Simulation summary

| Crystal | Symmetry | Method | Density [g/cm³] | Energy above competing phases [meV/atom] | Cohesive energy [eV/atom] |
|---|---|---|---|---|---|
| monoclinic GeSO₃F₄ | C2 | r2SCAN | 2.94 | -19 | 4.04 |
| monoclinic CsClO₄·H₂O | C2 | r²SCAN+rVV10 | 3.24 | 43 | 3.20 |